First-principles data

| Crystal | Symmetry | Case | Functional | Remark | Result |
|---|---|---|---|---|---|
| RhRb3Cl2F4 | C2/m | - | DFT (LDA) | doubtful: it includes the strain energy of another functional's geometry | Rb3RhCl6–Rb3RhF6 mixing energy (P-3m1 endmembers as reference) 5.702 meV/atom |
| BiPdYb(110) slab | F-43m | 11.7 Å film | BLYP | doubtful | mean density of states in a window of roughly ±0.2 eV centred on EF 0.729 states/eV per atom |